Computed values

compound & symmetry & method & result \\
\hline
Rb2VI4Br2 & C2/m & r²SCAN+U+rVV10 & calculated band gap E$_g$ 0.2 eV \\
SrMg$_2$RuGa & No. 123 & r2SCAN meta-GGA & plasma energy ħω_p 4.11 eV; square root of the mean-square Fermi velocity 7.07 ×10⁵ m/s; ρλ 21.5 ×10⁻¹⁶ Ω m²; minimum plasma energy ħω_p 3.81 eV; largest principal value of ω$_p$ 4.66 eV; best-axis ρλ 16.9 ×10⁻¹⁶ Ω m² \\
C15 ZrV$_2$ & - & r2SCAN meta-GGA & Im ε$_{inter}$ at ħω = 0.5 eV 119; Im ε$_{inter}$ at ħω = 0.75 eV 51; Im ε$_{inter}$ at ħω = 1 eV 30; Im ε$_{inter}$ at ħω = 1.25 eV 28; Im ε$_{inter}$ at ħω = 1.5 eV 29; Im ε$_{inter}$ at ħω = 2 eV 34 \\
colquiriite-type LiCaCrF$_6$ & - & r²SCAN+U & local magnetic moment on Cr 2.41 μ_B \\